Calculated properties

CHCCHCCO on the (100) surface of rhodium
functional: rev-vdW-DF2
change in zero-point energy upon adsorption: 0.03 eV
Bader charge on the adsorbate (net): -0.64 e
Δφ on adsorption at 1.16 nm² per adsorbate: -0.13 eV
upper end of the adsorbate's harmonic vibrational spectrum: 2996 cm-1